{"compound": "PtNi2", "system": "film, in (010) orientation,, ca. 11 Å thick", "method": "DFT (PBEsol)", "net spin moment [μB/atom]": 0.62}
{"compound": "TaV3Te8", "space_group": "R-3m", "method": "DFT-LDA", "net spin moment [μB/atom]": 0.28}
{"compound": "Cu4CoSi2S7", "space_group": "C2", "method": "r2SCANh", "remark": "not the ground state", "net spin moment [μB/atom]": 0.21}
{"compound": "iron tetraboride (FeB4)", "space_group": "P6_3/mmc", "method": "BEEF-vdW", "net spin moment [μB/atom]": 0.14}
{"compound": "B19 TiAu martensite", "method": "r2SCAN meta-GGA", "net spin moment [μB/atom]": 0.57}
{"compound": "tetragonal diiron boride", "observed": "saturation moment per atom 1.27 μB (CuAl2 type)", "method": "r2SCAN meta-GGA", "net spin moment [μB/atom]": 1.54}
{"compound": "CoCuCrS4", "space_group": "P222", "method": "r2SCAN+rVV10", "remark": "doubtful", "net spin moment [μB/atom]": 0.29}
{"compound": "YFe6Si6", "space_group": "P6/mmm", "method": "DFT (PBEsol)", "net spin moment [μB/atom]": 0.50}
{"compound": "IrCo4Ni2", "space_group": "R3m", "method": "DFT (PBEsol)", "net spin moment [μB/atom]": 1.15}
{"compound": "V3Fe2", "space_group": "P4/mmm", "system": "(110) slab, 6.1 Å thick film", "method": "DFT (PBEsol)", "net spin moment [μB/atom]": 0.05}
{"compound": "YMnC2", "space_group": "P6_3/mmc", "system": "(11-20) slab, 6.7 Å thick film", "method": "HSE06 hybrid DFT", "net spin moment [μB/atom]": 0.75}
{"compound": "TiVCoAl", "space_group": "F-43m", "method": "TASK", "remark": "doubtful", "net spin moment [μB/atom]": 0.75}
{"compound": "Fe2PtPdNi2", "space_group": "P4/mmm", "system": "(101) slab, 5.1 Å thick film", "method": "DFT-LDA", "net spin moment [μB/atom]": 1.35}
{"compound": "CoPdNi3", "space_group": "Cm", "system": "(010) slab, 5.1 Å thick film", "method": "r2SCAN meta-GGA", "net spin moment [μB/atom]": 0.96}
{"compound": "Co2Pd", "space_group": "P-62m", "system": "(10-10) slab, 11.7 Å thick film", "method": "DFT (PBEsol)", "net spin moment [μB/atom]": 1.32}
{"compound": "MnFe2Ge", "system": "film, in (110) orientation,, roughly 8 Å in thickness, outermost Fe sites occupied by Co", "method": "AM05", "net spin moment [μB/atom]": 1.44}
{"compound": "FePt2Ni6", "space_group": "C2/m", "system": "(001) slab, 7.2 Å thick film", "method": "DFT (PBEsol)", "net spin moment [μB/atom]": 0.87}
{"compound": "TiVO4", "space_group": "Pmma", "system": "(001) slab, 9.4 Å thick film", "method": "HISS", "net spin moment [μB/atom]": 0.17}
{"compound": "TlNiGaF6", "space_group": "P312", "method": "r2SCAN+rVV10", "net spin moment [μB/atom]": 0.22}
{"compound": "FeCoNi3", "space_group": "I4mm", "system": "(100) surface, 6.1 Å film", "method": "DFT (PBEsol)", "net spin moment [μB/atom]": 1.31}
{"compound": "Hg2MnTcF12", "space_group": "C2/m", "method": "r2SCAN+D3(BJ)", "remark": "doubtful", "net spin moment [μB/atom]": 0.00}
{"compound": "Co6Ni5", "space_group": "P-1", "method": "DFT (PBEsol)", "net spin moment [μB/atom]": 1.17}
{"compound": "sodium copper trifluoride (NaCuF3)", "space_group": "Pnma", "system": "(001) slab, 8.1 Å thick film", "method": "HSE12s", "net spin moment [μB/atom]": 0.20}
{"compound": "Li2NiO2", "space_group": "P-3m1", "method": "DFT (PBEsol)", "net spin moment [μB/atom]": 0.40}